r2SCAN meta-GGA predicts that Ga6N5P (P3m1, trigonal) has a cell parameter a of 3.285 angstrom and a lattice parameter c of 16.30 angstrom. DFT-LDA gives InGa2Al3P6 (Cm, monoclinic) a calculated largest eigenvalue gap in the neighborhood of the Fermi level of 1.307 eV and a calculated energy gap between occupied and unoccupied states of 1.307 eV. DFT (PBE) gives the (001) surface plane of CoNiGeSi (P2_1, monoclinic) (4.5 Å thick) (remark: doubtful: it includes the strain energy of another functional's geometry) an E_surf of 1.2 J m-2. DFT (PBE) predicts that Mg6P2SbAs (C2/m, monoclinic) has a DOS near EF (about ±0.4 eV) of 0.165 states/eV per atom. DFT (PBEsol) predicts that PbVO3 (P4mm) has a DOS near EF (about ±0.4 eV) of 0.363 states/eV per atom, a spin polarization P close to the Fermi level of 94.07 % and a largest single-site spin moment (m_max) of 0.672 μB. DFT (PBEsol) gives Sb_Sn in SnGe4C (P3m1, trigonal) (sublattice concentration 1/4) a DOS near EF (about ±0.4 eV) of 0.202 states/eV per atom. r2SCAN+D4 predicts that the (11-20) surface of HgZnSSe (P3m1) (8.1 Å film) has a calculated band-gap energy of 1.6 eV. DFT (PBEsol) gives the (110) surface plane of alpha-iron (5.9 Å thick) a mean nearest-neighbour (NN) spacing of 2.427 angstrom, a height difference between the highest and lowest nuclei in the film of 3.999 angstrom and a minimum nearest-neighbour distance of 2.427 angstrom. LAK predicts that Ni_Mn in rutile manganese(II) fluoride (P4_2/mnm, tetragonal) (sublattice concentration 1/8) (remark: doubtful: it includes the strain energy of another functional's geometry) has an energy of substitution of 1.7 eV. DFT (PBEsol) gives Si substituting for C in Zr2CS MAX phase (P63/mmc) (1 in 8) a cell parameter a of 3.431 angstrom, a lattice parameter c of 12.15 angstrom, a mean dopant–neighbour distance over the 6 closest atoms of 2.491 angstrom and a volumetric strain based on volume per atom of 2.965 %. r2SCAN meta-GGA predicts that a (110) thin film of InP (indium phosphide) (approximately 8 Å thick) has a VBM depth below vacuum of 5.5 eV. DFT (PBEsol) gives the (0001) surface plane of t-tellurium (9.9 Å thick) (remark: doubtful) a minimum nearest-neighbour distance of 2.731 angstrom. DFT-LDA predicts that In substituting for Ge in ilmenite-type MnGeO3 (R-3) (1 in 8) (remark: doubtful: it includes the strain energy of another functional's geometry) has an energy of substitution of 0.8 eV. DFT-LDA predicts that the (11-20) surface plane of MgNiO2 (R-3m, rhombohedral) (4.5 Å thick) has a largest single-site spin moment (m_max) of 1.188 μB. DFT (PBE) predicts that the (110) surface of Fe2RuPb (Fm-3m) (4.3 Å film) has a workfunction of 4.2 eV. LDA (VWN) predicts that a sheet of SiTe2 (P-3m1) (5 layers) has a DOS near EF (about ±0.2 eV) of 0.488 states/eV per atom.